Calculated properties

α-cristobalite SiO2(101) with 4.9 single silanols per nm², etch step (*O)3SiBr + HF(g) → (*O)3SiF + HBr(g) (HF replacing Br), 1.63 nm² cell
functional: r2SCAN+rVV10
length of the new Si-F bond in the product: 1.58 Å

Si(100)-(2×1) passivated with one H per dimer atom (two per dimer), etch step (*Si)2(*SiH)SiF + HF(g) + NH3(g) → (*Si)2SiF2 + *SiH2 + NH3(g) (HF breaking the Si-Si dimer bond, with NH3 as the proton's relay), 1.18 nm² cell
functional: r2SCAN+rVV10
length of the new Si-F bond in the product: 1.60 Å
length of the new Si-H bond in the product: 1.48 Å

amorphous Si₃N₄ surface bearing 4.3 fluorine atoms and 4.3 NH groups per square nanometer, etch step (*N)2SiF2 + CF4(g) → (*N)SiF3 + *N(CF3) (CF4 breaking the Si-N back bond; once the site has reacted with 1 HF), at the Si that starts bonded to F at 1.58, F at 1.58, N at 1.72 and N at 1.74 Å, whose 1.72 Å bond breaks, 1.16 nm² cell
functional: r2SCAN+rVV10
remark: its edge-sharing tetrahedra may be unusually reactive; one patch of a glass that a learned potential made; one site of one small amorphous model; the surface is metastable, as it has a lower form
length of the new Si-F bond in the product: 1.57 Å
length of the new N-C bond in the product: 1.40 Å